| crystal | case | theory | remark | H binding energy for a Fermi level at the top of the Si valence band, measured from interstitial H lying 7.0 Å into the Si (positive means bound) [eV] | energy gained on trapping H from an interstitial site 7.0 Å deep in the Si with E$_{F}$ at Si midgap [eV] | binding energy relative to interstitial H at a depth of 7.0 Å in the Si (positive if bound) with the Fermi level at the Si conduction band minimum [eV] |
|---|---|---|---|---|---|---|
| SiO2 on Si(001) (model 2) | Si dangling bond (backed by three Si, a centre of the Pb family) with added H near the interface, 1.3 Å into the Si from interface 2 | hybrid DFT (HSE06) | one site in one model; a lower structure may be missing; this method missed its lab check | 1.97 | 2.53 | 1.97 |